DFT results

Crystal  Space group  Case  Method  Remark  Result
rhombohedral MnFeBr4  R-3m  Te replacing Br (next to 3 Mn), 1 in 16  r2SCAN+rVV10  doubtful: the cells may be in different spin or electronic states, so their differences needn't come from the stated change  density of states within about 0.4 eV of the Fermi level 0.365 states/eV per atom; spin polarisation near the Fermi level -36.95 %
tetragonal Hf4RhCu  P4/mmm  -  r²SCAN  -  density of states within about 0.4 eV of the Fermi level 0.649 states/eV per atom
Sr2Ir3Rh  R-3m  -  vdW-DF3-opt1  -  density of states within about 0.4 eV of the Fermi level 1.062 states/eV per atom
hexagonal Hf5Si3  P63/mcm  Li replacing Si, 1 in 12  HSE  -  density of states within about 0.4 eV of the Fermi level 0.378 states/eV per atom
monoclinic LaPd6Te2  Cm  -  HSE  -  density of states within about 0.4 eV of the Fermi level 0.388 states/eV per atom
hexagonal Ti3Ni13  P-6m2  vanadium replacing Ti (site 1 of 2), 16.7% V  LDA  -  density of states within about 0.4 eV of the Fermi level 1.139 states/eV per atom; spin polarisation near the Fermi level -4.94 %; net spin moment of the cell 1.135 μB; largest spin moment on one atom 0.149 μB
CdSn7O8  Pmm2  -  r2SCAN+rVV10  -  density of states within about 0.4 eV of the Fermi level 0.095 states/eV per atom
HfZr7S4  Cm  -  GGA-PBEsol  doubtful: the average over energy may be far from the value at the Fermi level itself, and can even change the other way  density of states within about 0.4 eV of the Fermi level 0.574 states/eV per atom
tetragonal MoRh2Cu  I4/mmm  -  r2SCAN+rVV10  -  density of states within about 0.4 eV of the Fermi level 0.561 states/eV per atom
La5Ge2Te  Fmmm  neutral Te interstitial, 32-atom cell  BEEF-vdW  -  density of states within about 0.4 eV of the Fermi level 0.957 states/eV per atom
CsCl-type cobalt aluminide  -  -  mBEEF  -  density of states within about 0.4 eV of the Fermi level 0.438 states/eV per atom
tetragonal Mg4In2N  I41/amd  -  WC  -  density of states within about 0.4 eV of the Fermi level 0.174 states/eV per atom
Hf4NiSi  P4/mcc  -  HSE  -  density of states within about 0.4 eV of the Fermi level 0.691 states/eV per atom
orthorhombic MgZr2In5  Pbam  Pb replacing In (site 2 of 3), 1 in 20  TM  -  density of states within about 0.4 eV of the Fermi level 0.466 states/eV per atom
SrAu11Cu  P-1  neutral H interstitial, 26-atom cell  HSE  -  density of states within about 0.4 eV of the Fermi level 0.215 states/eV per atom
monoclinic In4GaTe3Se2  Cm  -  GGA-PBEsol  -  density of states within about 0.4 eV of the Fermi level 0.423 states/eV per atom
tetragonal MgSc4Zr  P4/mmm  Nb replacing Sc (next to 8 Sc and 4 Zr), 1 in 16  r²SCAN  -  density of states within about 0.4 eV of the Fermi level 1.302 states/eV per atom
triclinic HfCu8In3  P1  -  r²SCAN  -  density of states within about 0.4 eV of the Fermi level 0.260 states/eV per atom
hexagonal MoAl5  P6322  Mg replacing Al (site 3 of 3), 1 in 40  MS1  -  density of states within about 0.4 eV of the Fermi level 0.192 states/eV per atom
orthorhombic Au3Sb2  Ibam  P replacing Sb, 25% P  vdW-DF-cx  -  density of states within about 0.4 eV of the Fermi level 0.417 states/eV per atom
tetragonal SrPd4Si2  P42/mnm  -  r2SCAN+SOC  -  density of states within about 0.4 eV of the Fermi level 0.440 states/eV per atom
triclinic V9S8  P1  -  TM  doubtful: the average over energy may be far from the value at the Fermi level itself, and can even change the other way  density of states within about 0.4 eV of the Fermi level 0.603 states/eV per atom
monoclinic Mo3Al8  C2/m  -  MGGAC  -  density of states within about 0.4 eV of the Fermi level 0.156 states/eV per atom
hexagonal CoNiCu2  P-6m2  -  WC  -  density of states within about 0.4 eV of the Fermi level 1.057 states/eV per atom; spin polarisation near the Fermi level -40.80 %; largest spin moment on one atom 1.605 μB
monoclinic Ni6Sn7Bi  Pm  Pb replacing Sn (site 5 of 7), 1 in 14  LDA  -  density of states within about 0.4 eV of the Fermi level 0.478 states/eV per atom
tetragonal Pd4Au3Al  I4/mmm  -  r2SCAN+SOC  -  density of states within about 0.4 eV of the Fermi level 0.299 states/eV per atom
cubic PdNi7  Fm-3m  neutral Pd antisite on the Ni site (next to 12 Ni), 32-atom cell  GGA-PBEsol  -  density of states within about 0.4 eV of the Fermi level 1.498 states/eV per atom; spin polarisation near the Fermi level -62.47 %; net spin moment of the cell 18.65 μB; largest spin moment on one atom 0.732 μB
monoclinic Sn5HgSe6  C2/m  -  GGA-PBEsol  -  density of states within about 0.4 eV of the Fermi level 0.285 states/eV per atom; shear modulus (Hill average) 18.05 GPa; Young's modulus (Hill average) 48.99 GPa; Poisson's ratio (Hill average) 0.357; longitudinal speed of sound in a polycrystal 3.448 km/s; transverse speed of sound in a polycrystal 1.626 km/s
tetragonal La4Ag3Sn  I4/mmm  In replacing Sn, 1 in 4  GGA-PBEsol  -  density of states within about 0.4 eV of the Fermi level 1.047 states/eV per atom
orthorhombic Ga4N2PSb  Pmm2  neutral Ga antisite on the Sb site, 32-atom cell  GGA-PBEsol  -  density of states within about 0.4 eV of the Fermi level 0.149 states/eV per atom
monoclinic La6RhP2S3  C2/m  neutral vacancy on the La sublattice (next to 2 P, 1 Rh and 3 S), 36-atom cell  GGA-PBEsol  -  density of states within about 0.4 eV of the Fermi level 0.421 states/eV per atom
Mo4Cr5  I4/mmm  -  r²SCAN  -  density of states within about 0.4 eV of the Fermi level 0.726 states/eV per atom